First-principles data

CaHgPb2 (space group P4/mmm) by r²SCAN => density ρ 9.81 g cm⁻³, signed distance to the hull of all other phases (positive above) 40 meV/atom, cohesive energy 2.42 eV/atom, DOS at the Fermi level 0.39 per eV per atom
HgLi2SBr2 (space group Cmc2_1, no. 36) by r²SCAN+rVV10 => density ρ 4.49 g cm⁻³, signed distance to the hull of all other phases (positive above) 32 meV/atom, cohesive energy 2.88 eV/atom
SnSeS (space group P2_1/m, no. 11) by r²SCAN+rVV10 => density ρ 5.13 g cm⁻³, signed distance to the hull of all other phases (positive above) 6 meV/atom, cohesive energy 3.56 eV/atom
CuLi2N (space group P-3m1, no. 164) by r²SCAN => density ρ 3.56 g cm⁻³, cohesive energy 3.30 eV/atom, DOS at the Fermi level 0.051 per eV per atom
HgCdSbBr (space group Pmma) by r²SCAN+D4 => density ρ 6.12 g cm⁻³, signed distance to the hull of all other phases (positive above) 31 meV/atom
AgBi2O2I3 (space group I4/mmm) by r²SCAN+rVV10 => density ρ 7.62 g cm⁻³, cohesive energy 3.15 eV/atom, DOS at the Fermi level 0.067 per eV per atom
Sm2O6S (space group C2/c, no. 15) by r²SCAN => density ρ 6.33 g cm⁻³, signed distance to the hull of all other phases (positive above) -98 meV/atom [measured: density = 6.45 g/cm³ (X-ray density)]
Li5Ti3Ge2O5(BO3)5 (space group P21/m) by r²SCAN => density ρ 3.51 g cm⁻³, signed distance to the hull of all other phases (positive above) 74 meV/atom, cohesive energy 5.92 eV/atom
SiOSe (space group P21/c) by r²SCAN+rVV10 => density ρ 3.25 g cm⁻³, signed distance to the hull of all other phases (positive above) 87 meV/atom, cohesive energy 5.15 eV/atom
SnSO4 (space group P21/m) by r²SCAN+rVV10 => density ρ 4.09 g cm⁻³, cohesive energy 4.49 eV/atom [measured: SnSO4 (orthorhombic, Pnma): density = 4.15 g/cm³ (298 K)]
WNbHSe4 (space group P-6m2, no. 187) by optB86b-vdW => density ρ 7.51 g cm⁻³, signed distance to the hull of all other phases (positive above) 14 meV/atom
SnPd2Mg (space group Fm-3m, no. 225) by r²SCAN => density ρ 8.79 g cm⁻³, signed distance to the hull of all other phases (positive above) -22 meV/atom, DOS at the Fermi level 0.34 per eV per atom
NiAs-type PbPt by r²SCAN => density ρ 14.89 g cm⁻³, signed distance to the hull of all other phases (positive above) -70 meV/atom, DOS at the Fermi level 0.48 per eV per atom
Ru7As (space group P-6m2, no. 187) by r²SCAN => density ρ 11.89 g cm⁻³, signed distance to the hull of all other phases (positive above) 222 meV/atom, cohesive energy 5.73 eV/atom, DOS at the Fermi level 0.96 per eV per atom
BaLa4Ti4O15 (space group P-3c1) by r²SCAN => density ρ 6.27 g cm⁻³, signed distance to the hull of all other phases (positive above) 20 meV/atom, cohesive energy 6.88 eV/atom
TlNaS (space group P4/nmm, no. 129) by r²SCAN+rVV10 => density ρ 5.79 g cm⁻³, signed distance to the hull of all other phases (positive above) 59 meV/atom, cohesive energy 2.97 eV/atom